Computed values

crystal; symmetry; system; method; remark; result; experiment
(101) face of alpha-cristobalite SiO2 carrying 4.9 hydroxyls per square nanometre as single silanols; -; "C atom (in C16H41N4Nb; bonded to 2 H, N and C; C-N 1.46 Å, C-C 1.53 Å; one of 5 alike) of reacted Nb(NtBu)(NEt2)3 (turned into C16H41N4Nb (with H2 from the slab, on O)), coverage 0.61 per nm²"; PBEsol ΔSCF on r2SCAN+rVV10 geometries; "not checked against measurements; other products may be lower"; core-level C 1s binding-energy shift (relative to C bonded to 2 H, N and C in gaseous Nb(NtBu)(NEt2)3, a mean over 6 such atoms) 0.70 eV; -
amorphous Ga-Zn oxide (Ga:Zn = 1:2); -; O atom (neighbours Zn at 1.91 Å (which has 4 O), Zn at 1.94 Å (4 O), Zn at 1.96 Å (4 O), Ga at 2.05 Å (4 O)), defect-free, quenched sample 7; LAK ΔSCF on r2SCAN geometries; "not checked against measurements; a learned potential made the glass"; core-level O 1s binding-energy shift (relative to its element's mean in the defect-free film) 0.32 eV; -
the reaction Pt(CH2CHCH2)2* → Pt(CH2CHCH2)* + CH2CHCH2* on Si-terminated PtSi(011) (axes b < a < c) precovered with 5.7 I per nm²; -; 1.58 nm² cell; optB88-vdW//rev-vdW-DF2; "the same calculation in rev-vdW-DF2 missed its lab check on clean surfaces' barriers; the surface itself rearranges; the layer rearranges into a higher form than its reference, and a lower one may exist; an adsorbed state may be short-lived"; activation barrier from the adsorbed reactant 0.21 eV; -
amorphous HfO2 with 6.7 OH per nm²; -; "F atom (in CHF2; bonded to C) of reacted CF2 (turned into CHF2 (with H from the slab, on Hf and O)), coverage 0.84 per nm²"; PBEsol ΔSCF on r2SCAN+rVV10 geometries; "not checked against measurements; one small patch, and a learned potential made the glass; other products may be lower"; core-level F 1s binding-energy shift (relative to F bonded to C in gaseous CF2) -4.12 eV; -
uncharged 180° domain wall in a CuInP2S6-type monolayer of CuAlP2S6; -; started between two rows of mobile ions, two walls per 4 cells; r2SCAN+rVV10; "not checked against measurements; the wall may be at a saddle, and functionals differ widely"; "wall energy (negative if stripes are preferred) -16.69 meV/Å; wall width (from the steepest gradient between rows) 5.0 Å; peak polar displacement between the walls as a share of the uniform layer's 1.03"; -
cubic C1 V1; Fm-3m, No. 225; -; r2SCAN meta-GGA; -; lattice constant a 4.145 Å; a = 4.16 Å
As vacancy with extra O near the As-terminated In0.5Ga0.5As(001)/Al2O3 interface; -; 1.1 Å into the In0.5Ga0.5As from interface 1, the upper As-terminated (001) face of In0.5Ga0.5As against Al2O3; HISS; "one site in one model; one charge is only metastable; the same calculation in HSE06 missed its lab check"; transition level above valence band of In0.5Ga0.5As (+1/0) 1.22 eV; -
hexagonal Ru; P6_3/mmc, No. 194; cleavage along a (0001) plane doped with Te at Ru sites, 3.95 Te per nm² or 1 per 4 primitive cells of the plane, neutral cell, cut between atomic planes 2.13 Å apart; PBEsol on rescaled r2SCAN geometries; not checked against measurements; relaxed work of separation (both faces together) 4.35 J/m²; -
surface dissociation step C2H2(ad) → 2 CH(ad) on rhodium(100); -; -; harmonic transition-state theory on rev-vdW-DF2; this method missed its lab check on barriers; "log10 of the forward rate constant in s⁻¹ (200 °C) 0.7; log10 of the forward rate constant in s⁻¹ (300 °C) 2.9; log10 of the forward rate constant in s⁻¹ (400 °C) 4.4; log10 of the backward rate constant in s⁻¹ (300 °C, per site at unit coverages) -2.8; log10 of the reaction probability per collision from the gas (300 °C) 0.0"; -
H-covered InN(0001)-2×2 with N adatoms; -; reaction H* → H(g) (desorption of a radical) at a surface N adatom, 1.30 nm² cell; r2SCAN+rVV10; -; length of the N-H bond before it breaks 1.02 Å; -
bulk GaAs (F-43m) in which 1.56% of the arsenic sites are occupied by phosphorus (impurity density 3.4×10²⁰ cm⁻³); -; periodic array of neutral dopants, at the undoped r2SCAN lattice, no spin-orbit coupling; r2SCAN meta-GGA; not checked against measurements; "band velocity relative to the undoped band's (corrected for the array's band folding, conduction band, at the level that one electron per dopant would reach) 1; spectral weight kept by the unfolded band (conduction band, at the level that one electron per dopant would reach) 100 %; share of the band on P (conduction band, at the level that one electron per dopant would reach) 0.9 %; share of the band on the replaced atom before doping (conduction band, at the level that one electron per dopant would reach) 0.6 %"; -
transition state in the aqueous oxidation of the Si-Si bond of SiH(OSiH3)(SiH3)-SiH3 (a cluster model of silicon's native oxide) by H2O2 with HCl; -; "3 further explicit waters, etchant at 1 mol/L, its parts already together, one-step oxidation; at this point: 2 Si-O bonds form, Si-Si breaks, O-O breaks and 2 H transfers"; B3LYP-D4/C-PCM; -; "Si-Si distance (bond to the leaving group) 2.398 Å; magnitude of the imaginary frequency 373 cm-1; Si-O distance (forming bond) 1.861 Å; angle between the forming bond and the bond to the leaving group 79 degrees"; -